Si3C in C2/m, monoclinic, +0.75% (001) biaxial strain by DFT (PBEsol) → longest Si bond length in the first coordination shell 2.530 angstrom
Li2PbBr4 in C2/m, monoclinic by PET-MAD-S 1.6 (machine-learned potential) → B0 16 GPa
Ag4Al4S5O3 in P1, triclinic by DFT (PBEsol) → volume per atom 17.7 Å3/atom
rutile ruthenium oxide, -0.75% (001) biaxial strain by hybrid DFT (HSE06) → minimum optical phonon frequency ω_min at the Γ point (imaginary modes negative) 201.1 cm^-1
Cs2PbBr4 in C2/m, monoclinic, -1% (010) biaxial strain by DFT (r2SCAN) → strain-induced change in total energy 0.707 meV per atom, average in-plane stress (tensile positive) -0.282 GPa
MgZn2SbAs in C2/m by DFT (PBEsol) → average distance from As to its 7 nearest neighbors 2.708 angstrom, average distance from Sb to its 7 nearest neighbors 2.787 angstrom
Nb4VCrC2N4 in Cm, monoclinic, +3% biaxial strain parallel to (100), zero out-of-plane strain by hybrid DFT (HSE06) → D(E) averaged from about 0.4 eV below to about 0.4 eV above EF 0.266 states/eV per atom, strain-induced change in total energy 45.01 meV per atom, average in-plane stress (tensile positive) 22.36 GPa
Ag2Ga2SeSTe2 in C2, +0.5% biaxial strain in the (001) plane by evGW0@r2SCAN → calculated lowest direct band-gap energy E_dir 1.416 eV
CdIn2PbAs4 in I-42m by PET-OMAD-S (machine-learned potential) (remark: without LO-TO splitting) → highest Γ-point phonon frequency 217 cm^-1
SnSi7 in P-4m2, tetragonal, +1% biaxial strain parallel to (001), zero out-of-plane strain by TPSS → calculated lowest direct band-gap energy E_dir 0.410 eV
IrB in P4/nmm by AM05 → volume per atom 10.5 Å3/atom
BaAlCu2 in R3m by WC → ΔEf -0.14 eV per atom
Zn4In3HgAl4 in I4mm, tetragonal by DFT (PBEsol) → calculated band-gap energy 0.00 eV
FePtSi2 in P4/mmm, tetragonal by WC → D(E) averaged from about 0.2 eV below to about 0.2 eV above EF 0.373 states/eV per atom, average vF 6.377 10⁵ m/s, spin polarisation in the vicinity of the Fermi level 8.77 %, highest spin magnetic moment among all atomic sites 1.371 μ_B
potassium lanthanum sulfide in P63/mmc, hexagonal by HSE06+BSE (remark: doubtful) → Eb^exc of the direct-exciton ground state 0.584 eV, refractive index n at 589 nm with electron-hole interaction 2.390
Sc3InN4 in I4/mmm, tetragonal, pressurized to 3 GPa by DFT (r2SCAN) (remark: without LO-TO splitting) → highest Γ-point phonon frequency 540 cm^-1